DFT results

Cr(110) on Nb2O5(111) (B-type pentoxide structure)
functional: r2SCAN+rVV10 with HSE06 band edges
electron barrier: 0.376 eV

P63/mmc Co (0001) on P-4m2 InGaAs2 (100) [zincblende (110)]
functional: r2SCAN+rVV10 with HSE06 band edges
remark: this method failed a lab check: a barrier's change between two metals on one substrate
electron barrier: -0.111 eV
hole barrier: 0.670 eV

P63/mmc Ti2AlC (0001) on P4/nmm NaMgAs (001)
functional: r2SCAN+rVV10 with HSE06 band edges
remark: this method failed a lab check: a barrier's change between two metals on one substrate
electron barrier: -0.160 eV
hole barrier: 1.92 eV

single-layer SnS2/Au (111) interface
functional: r2SCAN+rVV10 with HSE06 band edges
remark: this method failed a lab check: a barrier's change between two contacts, against spectra
electron barrier: 0.197 eV
hole barrier: 2.27 eV

Fm-3m Al (100) on P6322 SrTa4O11 (10-12)
functional: r2SCAN+rVV10 with HSE06 band edges
remark: this method failed a lab check: a barrier's change between two metals on one substrate
electron barrier: 0.730 eV
hole barrier: 4.18 eV

monolayer HfS2 on Ta(110)
functional: r2SCAN+rVV10 with HSE06 band edges
remark: the sheet didn't stay whole; this method failed a lab check: a barrier's change between two contacts, against spectra
electron barrier: 0.521 eV
hole barrier: 1.53 eV

P6222 NbGe2 (10-10) on P4/nmm CaHI (001)
functional: r2SCAN+rVV10 with HSE06 band edges
remark: this method failed a lab check: a barrier's change between two metals on one substrate
electron barrier: 0.695 eV
hole barrier: 3.22 eV

Fm-3m Al(110) on P31c Si3N4(10-10)
functional: r2SCAN+rVV10 with HSE06 band edges
remark: this method failed a lab check: a barrier's change between two metals on one substrate
electron barrier: 3.78 eV
hole barrier: 2.37 eV

Pm-3m ZrRu (110) on Cmc21 Si2N2O (010)
functional: r2SCAN+rVV10 with HSE06 band edges
remark: this method failed a lab check: a barrier's change between two metals on one substrate
electron barrier: 3.27 eV
hole barrier: 3.38 eV

Cmcm TiSi2 (010) on P4/nmm AgLaOS (001)
functional: r2SCAN+rVV10 with HSE06 band edges
remark: this method failed a lab check: a barrier's change between two metals on one substrate
electron barrier: -0.0625 eV
hole barrier: 2.46 eV

P-6m2 MoP (0001) on Pnma Zr3N4 (100)
functional: r2SCAN+rVV10 with HSE06 band edges
remark: this method failed a lab check: a barrier's change between two metals on one substrate
electron barrier: 0.132 eV
hole barrier: 1.82 eV

C2/m NbAs2 (001) on P63/mmc MoS2 (0001)
functional: r2SCAN+rVV10 with HSE06 band edges
remark: this method failed a lab check: a barrier's change between two metals on one substrate
electron barrier: 0.495 eV
hole barrier: 0.951 eV

Pm-3m PrMg(110) on R3c BiFeO3(11-20)
functional: r2SCAN+rVV10 with HSE06 band edges
remark: this method failed a lab check: a barrier's change between two metals on one substrate; 4f levels left out
electron barrier: 1.06 eV
hole barrier: 2.32 eV

Fm-3m Ag (100) on I4/mmm Ba2ZnN2 (001)
functional: r2SCAN+rVV10 with HSE06 band edges
remark: this method failed a lab check: a barrier's change between two metals on one substrate
electron barrier: 0.947 eV
hole barrier: 0.236 eV

IrGe–Ge (001) interface
functional: r2SCAN with HSE06 band edges
electron barrier: 0.696 eV
hole barrier: -0.0432 eV

P63/mmc Cd (0001) on R-3m Ba3As2O8 (0001)
functional: r2SCAN+rVV10 with HSE06 band edges
remark: this method failed a lab check: a barrier's change between two metals on one substrate
electron barrier: 2.68 eV
hole barrier: 3.59 eV

Fm-3m Ag (100) on Cc Cu2SiS3 (010)
functional: r2SCAN+rVV10 with HSE06 band edges
remark: this method failed a lab check: a barrier's change between two metals on one substrate
electron barrier: 1.58 eV
hole barrier: 0.930 eV

I4/mcm CoSn2 (101) on Fd-3m C (100)
functional: r2SCAN+rVV10 with HSE06 band edges
remark: this method failed a lab check: a barrier's change between two metals on one substrate
electron barrier: 4.46 eV
hole barrier: 0.847 eV

Fm-3m Ag (100) on Pnnm FeP2 (101)
functional: r2SCAN+rVV10 with HSE06 band edges
remark: this method failed a lab check: a barrier's change between two metals on one substrate
electron barrier: 0.836 eV
hole barrier: 0.778 eV

PtSi–CdTe (001) interface
functional: r2SCAN with HSE06 band edges
remark: this method failed a lab check: a barrier's change between two contacts on one III–V crystal; this method failed a lab check: a barrier's change between two nitrides or other such compounds on Si or Ge
electron barrier: 0.528 eV
hole barrier: 0.715 eV

Sn (100) bonded to TiO2 (110) (brookite type)
functional: r2SCAN+rVV10 with HSE06 band edges
electron barrier: 0.376 eV

Fd-3m LiGa (110) on I41/amd HfSiO4 (100)
functional: r2SCAN+rVV10 with HSE06 band edges
remark: this method failed a lab check: a barrier's change between two metals on one substrate
electron barrier: 2.13 eV
hole barrier: 5.16 eV

P63/mmc La (0001) on P63/mmc GaSe (0001)
functional: r2SCAN+rVV10 with HSE06 band edges
remark: this method failed a lab check: a barrier's change between two metals on one substrate
electron barrier: 1.74 eV
hole barrier: 0.0497 eV

Rh (001) bonded to scheelite-structured PbWO4 (101)
functional: r2SCAN+rVV10 with HSE06 band edges
electron barrier: 2.21 eV

Pt (111) bonded to X2 oxyorthosilicate-structured Y2SiO5 (−111)
functional: r2SCAN+rVV10 with HSE06 band edges
electron barrier: 3.90 eV

Pm-3m MgPd (110) on Pca21 ZrO2 (110), fit 2
functional: r2SCAN+rVV10 with HSE06 band edges
remark: this method failed a lab check: a barrier's change between two metals on one substrate
electron barrier: 1.46 eV
hole barrier: 4.04 eV

Fm-3m ZrC (100) on Fm-3m HoN (100), fit 2
functional: r2SCAN+rVV10 with HSE06 band edges
remark: this method failed a lab check: a barrier's change between two metals on one substrate; 4f levels left out
electron barrier: 0.293 eV
hole barrier: 0.536 eV

Im-3m Fe (110) on Imma MgB7 (010)
functional: r2SCAN+rVV10 with HSE06 band edges
remark: this method failed a lab check: a barrier's change between two metals on one substrate
electron barrier: 1.05 eV
hole barrier: 1.10 eV

Fm-3m Pt(111) on P63mc InN(0001)A
functional: r2SCAN+rVV10 with HSE06 band edges
remark: this method failed a lab check: a barrier's change between two metals on one substrate
electron barrier: -0.197 eV
hole barrier: 0.881 eV

P63/mmc C (0001) on Fm-3m SnF3 (100)
functional: r2SCAN+rVV10 with HSE06 band edges
remark: this method failed a lab check: a barrier's change between two metals on one substrate
electron barrier: 0.404 eV
hole barrier: 3.57 eV

amorphous Sc0.7B0.3O1.5/4H-SiC insulator-semiconductor interface
functional: r2SCAN with hybrid band edges
remark: a learned potential made the glass; this method failed a lab check: barrier for electrons
electron barrier: 1.11 eV

P63/mmc RhTe (10-11) on Pna21 ZnCl2 (010)
functional: r2SCAN+rVV10 with HSE06 band edges
remark: this method failed a lab check: a barrier's change between two metals on one substrate
electron barrier: 2.19 eV
hole barrier: 3.38 eV